r2SCAN+rVV10 gives an unsupported 6-cation-layer ZrO₂ (010) slab cleaved from the antipolar Pbca phase (indexed on a 10.1 × 5.3 × 5.1 Å cell, at +1.5% biaxial strain, bare) (remark: not checked against measurements) a bulk in-plane stress parallel to the 5.16 Å cell axis at the film's strain (negative if compressive) of 6.14 GPa, a σyy of the identically strained bulk (in-plane y ⊥ 5.16 Å lattice vector, tensile > 0) of 5.73 GPa, a magnitude of σxy in the identically strained bulk (x along the 5.16 Å cell edge, y in-plane) of 0.00 GPa, a surface stress component parallel to the 5.16 Å lattice vector (positive = tensile) of -2.07 N/m, a surface stress in the in-plane direction orthogonal to the 5.16 Å edge of the surface cell (positive values tensile) of -3.76 N/m and an absolute off-diagonal component of the surface stress tensor, with one axis along the 5.16 Å cell edge of 0.01 N/m.